ωB97M-V/C-PCM//B3LYP-D4 with no outer waters and a literature proton hydration energy predicts that the aqueous equilibrium [Ce(C2H4NO2)(H2O)7]²⁺ ⇌ [Ce(C2H4NO2)(OH)(H2O)5]⁺ + H2O + H⁺ (ligand, in any protonation state: glycinate) (remark: the same calculation in ωB97M-V/SMD missed its lab check) has a pKa at 25 °C of 3.9. HISS gives regular Si–O bond near the interface between amorphous SiO₂ and amorphous La₂O₃ on top of it (2.7 Å into the amorphous SiO2 from interface 1, total charge 0, reaction: Si-O + a free H atom → Si• + H-O) (remark: one path at one site in one model; an end point may not be fully relaxed; may include a change elsewhere in the stack; the path dips below its end; not checked against measurements) a reaction energy (final less initial state) of -0.20 eV. HSE06 on r²SCAN geometries gives an O atom (bonded to 1 In, 2 Ga and 1 Zn; 2.86 Å from the defect) at interstitial H (charge -1; as H on metal; nearest metals Ga at 1.6 Å, Ga at 3.3 Å, Zn at 3.5 Å, Zn at 3.5 Å and Ga at 3.6 Å) in a-InGaZnO₄ at a low density of 4.75 g/cm³ (remark: such values missed their lab check; a learned potential made the glass; usually not the lowest form at this charge; includes a lasting rearrangement of the glass) a quadrupole coupling C_Q of ¹⁷O of 2.54 MHz. rev-vdW-DF2 gives one Sc atom on free-standing monolayer 1H-TaS2 with one S vacancy in the upper face (where it lands from above) a Bader charge of Sc of 1.53 e, a Hirshfeld moment of Sc of 0.00 μB, a net spin moment of 0 μB, a shortest Sc-S distance of 2.35 Å and a shortest Sc-Ta distance of 3.17 Å. r²SCAN+rVV10 predicts that the reaction [CH3O3S]* + HfCl4 → Cl* + [CH3O3S]HfCl3 at a full inhibitor layer of methanesulfonic acid (bound by MeSO3H + OH* → CH3SO3* + H2O; 3.4 per nm²) on amorphous SiO2 with 4.1 OH per nm² (1.45 nm² cell) (remark: one patch of a glass that a learned potential made; the slab has a lower form) has a reacting Hf-O distance at the transition state of 2.75 Å, a reacting Cl-Si distance at the transition state of 2.24 Å, a reacting Hf-Cl distance at the transition state of 2.67 Å and a reacting O-Si distance at the transition state of 1.94 Å. PBE0-D3(BJ)//ωB97X-D3(BJ) gives the gas-phase dissociative electron attachment e⁻ + Si(SiMe3)F2 → Si(SiMe3)F + F⁻ (remark: not checked against measurements) a thermochemical threshold energy at 0 K of 2.39 eV. DLPNO-CCSD(T)/CBS//B3LYP-D4 plus ωB97M-V/SMD solvation gives water attack facilitated by HF(aq) on the SiN_x model cluster Si(NH₂)₃-NH₂ with rupture of the Si–N bond (with 3 extra explicit water molecules and 1 M etchant, via an associative route) (remark: this method missed its lab check) a Gibbs energy of the fourth intermediate relative to the separated reactants (adduct, 25 °C) of -3.8 kJ/mol, a Gibbs energy of the third transition state relative to the separated reactants (2 H transfers, 25 °C) of 6.0 kJ/mol, a Gibbs energy of the fifth intermediate relative to the separated reactants (adduct, 25 °C) of -68.8 kJ/mol, a Gibbs energy of the fourth transition state relative to the separated reactants (Si-N breaks, 25 °C) of -22.8 kJ/mol and a Gibbs energy of the product complex relative to the separated reactants (25 °C) of -106.8 kJ/mol. r²SCAN+rVV10//rev-vdW-DF2 gives the reaction Pt(CH3)2(cod)* + H* → Pt(CH3)(cod)* + CH4* on Si-terminated PtSi(011) (axes b < a < c) (cod: 1,5-cyclooctadiene) (remark: this method puts whole depositions too far uphill) a reaction energy (each species adsorbed separately) of -0.23 eV. a collision-limit estimate on r²SCAN-D4//PBE0-D3(BJ) predicts that the gas-phase reaction Fe(CO)4(py) → Fe(CO)4 + pyridine (py: pyridine) (remark: not checked against measurements; a ground state's spin is unsure) has a log10 of an upper bound on the high-pressure rate constant in s⁻¹ (200 °C) of 5.7, a log10 of an upper bound on the high-pressure rate constant in s⁻¹ (300 °C) of 8.1 and a log10 of an upper bound on the high-pressure rate constant in s⁻¹ (400 °C) of 9.9. RPBE//r²SCAN+rVV10 predicts that the removal of one surface atom as SnCl4(g) on hydroxylated rutile SnO2(110), with 4.7 terminal OH and 4.7 bridging OH per nm², after replacing 4.7 OH per nm² by Cl (1.29 nm² cell) (remark: not checked against measurements; an upper bound; sensitive to the slab's thickness) has a removal energy (at the easiest site found, with any ligands taken from the surface) of 2.80 eV. HSE06 hybrid DFT predicts that an interstitial W atom (Wᵢ) in monoclinic HfO₂ (charge -3, spin 1/2, about C1 symmetry, nucleus: O with 3 Hf at 2.05 to 2.09 Å, 3.0 Å from the atom with the most spin) (remark: this charge is never the stable one) has an isotropic ¹⁷O hyperfine coupling a of -39.9 MHz, an axial ¹⁷O hyperfine coupling b (A∥ = a + 2b) of -8.10 MHz, a quadrupole coupling eQVzz/h of ¹⁷O of 0.97 MHz, a field-gradient asymmetry η of 0.81, a net spin on the atom (in its Voronoi cell) of 0.089 electrons and a net s spin on the atom (in its PAW sphere) of 0.005 electrons. optB88-vdW//rev-vdW-DF2 gives Rh–F bond scission in RhF* to give Rh* and F* on B-modified Rh(111) (23.8 B adatoms per nm²) (supercell area of 1.01 nm²) (remark: this method puts whole depositions too far uphill; the surface itself rearranges; a bond is so stretched that an adsorbate may be little more than its pieces; the layer rearranges into a lower form than its reference; an adsorbed state may be short-lived; the layer has a lower arrangement that the search missed) a reaction energy (each species adsorbed separately) of -1.45 eV. rev-vdW-DF2//r²SCAN+rVV10 predicts that SiMe3Cl adsorbed on diamond(100)-(2×1), with one H on each dimer atom (intact molecule, surface coverage 0.99 nm^-2) (remark: not checked against measurements) has an adsorption energy (negative if bound) of -0.32 eV. rev-vdW-DF2 predicts that gaseous Zn(C7H9N)2(C5H9OS)2 (C7H9N has SMILES Cc1cncc(C)c1, C5H9OS has SMILES CC(C)(C)C(=O)[S-]) (from the crystal with space group P-1, 2 formula units per primitive cell, an ordered model of a disordered crystal) has a dipole moment of 6.59 D, a mean Zn-S bond length of 2.304 Å and a mean Zn-N bond length of 2.080 Å. r²SCAN+rVV10 gives a regular In-O bond near the interface of amorphous SiO2 on amorphous InGaZnO4 (model 2) (0.2 Å into the amorphous SiO2 from interface 2, total charge 0, reaction: In-O + H2O → In-OH + H-O) (remark: one path at one site in one model; the bonds that change differ from those named; not checked against measurements) a reverse barrier of 0.55 eV. r²SCAN+rVV10//rev-vdW-DF2 gives MoO₂(NH₃)Br* dissociation to MoO₂Br* + NH₃* on β-Mo₂N(001) (Mo/N termination) (remark: this method puts whole depositions too far uphill; the program warned about an electronic state) a reaction energy (each species adsorbed separately) of -0.05 eV. DD-PBE0 on r²SCAN geometries predicts that an isolated Zn atom dissolved in a-SiO₂ (OH:Si = 1:6) (q = 0, cell-to-cell mean) (remark: not checked against measurements; the glass is a bond-switching model; a lower path may be missing) has a barrier to migrate 10 Å from its lowest site of 2.59 eV. r2SCAN meta-GGA predicts that oxygen interstitial defect in a-In-Ga-O, In/Ga = 1/1 (q = -1, O bound to Ga (2.15 Å), In (2.19 Å) and In (2.44 Å)) (remark: a learned potential made the glass) has a Bader charge of that O of -0.88 e. RPBE//PBE0-D3(BJ) predicts that the gas-phase reaction AlH(CH3)Cl → Al(CH3) + HCl (remark: the same calculation in ωB97M-V missed its lab check on main-group barriers) has an activation enthalpy at 298 K (one step) of 251.2 kJ/mol. RPBE on rescaled rev-vdW-DF2 geometries predicts that a single B-for-W substitution 3.1 Å under the terminating Si plane of tetragonal WSi₂(112) (optimized geometry has B off its nominal site) (remark: the same calculation in rev-vdW-DF2 missed its lab check on pure metals; a host atom moved far off its site; metastable, as the impurity lies lower away from the site) has a substitution energy (B taken from gaseous BH3 minus 3/2 H2, W returned to solid W) of 2.30 eV and a segregation energy (from the like site 5.1 Å deep, negative if this site is favored) of -1.29 eV. RPBE gives interstitial N at the Σ5 (210)[001] symmetric tilt grain boundary in NiAl with the CsCl structure (one segregated atom for every 0.73 nm² of boundary) (remark: not checked against measurements) a segregation energy from an interstitial site in bulk NiAl (negative if bound) (most stable site) of -1.63 eV. r2SCAN meta-GGA predicts that asymmetric CSL grain boundary in bcc W (Σ = 27, 35.4°, (1 -4 1)/(-11 -4 5)) with an O interstitial (MLIP stability rank 29/88 (rank 1 most stable), solute coverage 0.78 atoms/nm²) (remark: the solute changed the boundary's structure) has a shortest O-W distance of 2.08 Å, a Bader charge of the O solute of -1.31 e and a Voronoi volume of the O solute of 11.3 Å³. HSE06 (partly with r²SCAN force constants) + T-matrix and Boltzmann transport gives substitutional Au on the Al site (Au_Al) in AlN (defect conc. 1E20/cm3, q = +1, 3 unpaired e⁻, excl. free-carrier scattering) (remark: the same calculation in r2SCAN missed its lab check on dopants that give free carriers; the defect's scattering is probably a little low; leaves out scattering by the defect's spin or reorientation; from a small supercell, whose images affect the defect strongly) a mean phonon-defect scattering rate (2 THz) of 56 ns⁻¹, a mean phonon-defect scattering rate (3 THz) of 160 ns⁻¹, a mean phonon-defect scattering rate (4 THz) of 48 ns⁻¹, a mean phonon-defect scattering rate (6 THz) of 48 ns⁻¹, a mean phonon-defect scattering rate (8 THz) of 95 ns⁻¹ and a mean phonon-defect scattering rate (12 THz) of 140 ns⁻¹. ωB97M-V//ωB97X-D3(BJ) gives CS⁻ formation by electron attachment to gas-phase HCS with loss of a neutral hydrogen atom (remark: not checked against measurements) a thermochemical threshold energy at 0 K of 2.08 eV. PBE0-D3(BJ) on r²SCAN+rVV10 geometries predicts that the reaction Si-Si + NH3 → Si-NH2 + H-Si of one molecule with one Si-Si bond in hydrogenated amorphous silicon (a-Si:H) containing 10% hydrogen (H₁₂Si₁₀₈ supercell) (at one 2.45 Å bond picked for a low product, with the attacked Si bonded to 1 H and 3 Si, and the leaving Si to 4 Si at angles of 109°, 119° and 122° to the bond) (remark: the same calculation in r2SCAN+rVV10 missed its lab check on reaction energies; a learned potential made the glass; some cells of the glass have a lower form; the energy may include a settling of the glass) has a reaction energy (from the free gas and the empty glass, negative if favourable) of -1.63 eV. DFT (PBEsol) predicts that CaZn₂ (P6₃/mmc) (r2SCAN-optimized geometry) has a mean Fermi velocity of 6.14 ×10⁵ m/s. PBEsol on HSE06 geometries gives substitutional P on the Al site (P_Al) in α-Al₂O₃ (R-3c) (charge +1, spin 1/2, about C3 symmetry, nucleus: Al with 6 O at 1.82 to 2.11 Å, 3.42 Å from the atom with the most spin, mean of 3 alike) (remark: this charge is never the stable one) a quadrupole coupling eQVzz/h of ²⁷Al of 4.62 MHz and a net spin on the atom (in its Voronoi cell) of 0.004 electrons. DFT-LDA predicts that Hf₀.₅Zr₀.₅O₂ in the polar orthorhombic Pca2_1 structure doped with Si at 6.25% of cation sites and containing uncompensated O vacancies at 3.12% of O sites (mechanically free, single Hf₁₅Zr₁₅Si₂O₆₂ SQS, monodomain, long axis as 1, polarization as 3, sign of P taken from the fluorite reference) (remark: not checked against measurements; functionals disagree widely) has a piezoelectric constant d33,f of a clamped film (along c) of -3.66 pm/V. r²SCAN+rVV10 gives (111)-oriented polar orthorhombic Hf₀.₅Zr₀.₅O₂ (space group Pca2_1) between short-circuited (0001)-oriented ruthenium electrodes (6 cation planes thick, ordered alloy, hcp Ru strained to fit the film, abrupt single-domain model, polarization counted from cubic fluorite, polarized from bottom to top, with one added H atom just above cation plane 5 from the bottom (by its place in the cubic fluorite), one per 45 Å², neutral cell) (remark: not checked against measurements) a distance from the added H to the nearest O (after relaxation) of 0.97 Å and a distance from the added H to the nearest Hf (after relaxation) of 2.49 Å. r²SCAN + T-matrix and Boltzmann transport predicts that substitutional As on the C site (As_C) in 4H-SiC (polytype 4H, site C_h, q = +1, N_def = 1E20 cm^-3, carrier scattering excluded) (remark: this method missed its lab check on dopants that give free carriers; the defect's scattering is probably a little low) has a mean phonon-defect scattering rate (2 THz) of 0.50 ns⁻¹, a mean phonon-defect scattering rate (3 THz) of 3.6 ns⁻¹, a mean phonon-defect scattering rate (4 THz) of 23 ns⁻¹, a mean phonon-defect scattering rate (6 THz) of 330 ns⁻¹, a mean phonon-defect scattering rate (8 THz) of 95 ns⁻¹ and a mean phonon-defect scattering rate (12 THz) of 84 ns⁻¹. ωB97X-D3(BJ) gives gaseous SnFCl (name: chlorofluorotin) a harmonic wavenumber (mode 1 of 3 in ascending order) of 163 cm-1, a harmonic wavenumber (mode 2 of 3 in ascending order) of 368 cm-1 and a harmonic wavenumber (mode 3 of 3 in ascending order) of 599 cm-1. PBE0-D3(BJ)//ωB97X-D3(BJ) gives the gas-phase dissociative electron attachment e⁻ + As(SiH3) → As + SiH3⁻ (remark: not checked against measurements) a thermochemical threshold energy at 0 K of 1.15 eV.